Simulation summary

The reaction Ru(dmpd)* + H2 → RuH(dmpd)* + H* (with that H on an atom that held the fragment) on methylated amorphous SiO2 (a model of SiOCH), with 2.8 Si-CH3 and 1.4 OH per nm², carrying the product of O-H* + Ru(dmpd)2 → O-Ru(dmpd)* + Hdmpd (1.45 nm² cell, gas at 10 Pa) was studied in transition-state theory on ωB97M-V//r2SCAN+rVV10 (remark: not checked against measurements; one patch of a glass that a learned potential made; the precursor's own reaction is doubtful; the slab may have a lower form), where its log10(k/s⁻¹) from the adsorbed state at 250 °C equals 3.0.
Within transition-state theory on rev-vdW-DF2//r2SCAN+rVV10, the reaction HfCp(NMe2)3 → Hf(C5H5)(NMe2)2* + NMe2* (HfCp(NMe2)3 = (cyclopentadienyl)tris(dimethylamido)hafnium) on Ru(0001) slab carrying a complete H adlayer in the fcc hollows (10 Pa gas pressure, 1.01 nm² cell) (remark: this method missed its lab check on sticking probabilities; a lower, reacted state exists; an approximate top, which may be no true saddle; another reaction may be faster; crowded by its periodic images; with estimated vibrations) is found to have a log10(k/s⁻¹) from the adsorbed state at 250 °C of -1.0.